First-principles data

When the calcium iridium oxide Ca5Ir3O12 in P-62m is calculated with DFT (r2SCAN), the elastic constant C33 is 376.6 GPa, the elastic constant C44 is 62.83 GPa, the Poisson's ratio (Hill average) is 0.275, the longitudinal speed of sound in a polycrystal is 5.941 km/s, the transverse speed of sound in a polycrystal is 3.312 km/s and the elastic Debye temperature is 477.7 K.
When a (110)-oriented MoGeSi surface in P4/mmm (film thickness 4.6 Å) is calculated with DFT-LDA (remark: doubtful: it includes the strain energy of another functional's geometry), the surface energy is 2.22 J/m2.
We ran MACE-MPA-0 (machine-learned potential) on O_i^{×} in SrPdAg4 intermetallic in F-43m (24-atom supercell, referenced to the pure elements) and found that its defect formation energy is -1.57 eV.
When the (001) face of titanium molybdenum silicide TiMoSi in Pnma (film thickness 16.1 Å) is calculated with hybrid DFT (HSE06), the calculated band gap is 0.00 eV.
When NbWS3Te in Pm is calculated with r2SCAN-L, the density of states within about 0.4 eV of the Fermi level is 0.454 states/eV per atom.
When Pt_Ga in MnGa4 intermetallic in Im-3m (1 out of 32) is calculated with DFT (r2SCAN), the density of states within about 0.4 eV of the Fermi level is 0.285 states/eV per atom, the net spin moment of the cell is 0.001 μB and the largest spin moment on one atom is 2.072 μB.
We ran hybrid DFT (HSE06) on a (100) slab of calcium cobalt arsenide CaCo4As2 (about 14 Å thick, orientation given in the ordered crystal's axes, with bismuth in place of the outermost arsenic) and found that its calculated band gap is 0.00 eV.
We ran AM05 on S_N in Lu2C3N6 in R32 (1 out of 24) and found that its net spin moment of the cell is 1 μB and its largest spin moment on one atom is 0.236 μB.
We ran DFT (PBEsol) on the (010) face of thallium mercury selenide Tl2HgSe2 in Pbam (film thickness 11.4 Å) and found that its surface energy is 0.28 J/m2.
When the (10-10) surface of BaCuO2 in P3121 (16.3 Å film) is calculated with DFT (r2SCAN), the work function is 3.80 eV.
When TiNbMo intermetallic in P3m1 is calculated with hybrid DFT (HSE06) (remark: doubtful: it includes the strain energy of another functional's geometry), the energy of formation is -0.07 eV/atom.
We ran r2SCAN+D3(BJ) on a two-dimensional (2D) nanosheet of tantalum tin sulfide TaSnS4 in P21/m (2-layer stack) and found that its work function is 5.73 eV.
We ran EAM (force field) on Ta5Ti intermetallic in P-6m2 (remark: doubtful: the cell and its end members may not have kept one structure) and found that its energy of mixing from Ti and Ta in the P6/mmm structure is 46.96 meV/atom.
When a (100)-oriented Ba2CoB2O6 surface in C2/m (film thickness 12.5 Å) is calculated with r2SCAN+rVV10 (remark: not the ground state), the electron affinity is 1.89 eV.
When Pt_Ni (next to 1 Ge, 3 Ni, 6 Ru and 4 Si) in Ru2Ni5Ge2Si2 in P3m1 (1 out of 15) is calculated with optB88-vdW, the density of states within about 0.4 eV of the Fermi level is 0.593 states/eV per atom.
When BiSbSTe2 in Cm is calculated with HSE06@PBE, the calculated smallest direct gap is 0.870 eV.